LAK on r2SCAN geometries run on amorphous In-Zn oxide (In:Zn = 5:1), In atom (bonded to 5 O; 2.58 Å from the defect) at interstitial H (charge +1; as a hydroxyl; nearest metals In at 2.6 Å, In at 2.6 Å, In at 2.6 Å, In at 2.8 Å and Zn at 2.8 Å) (remark: such values missed their lab check, which had only other elements; a learned potential made the glass; includes a lasting rearrangement of the glass) finished: ¹¹⁵In NMR quadrupolar coupling parameter C_Q = 128 MHz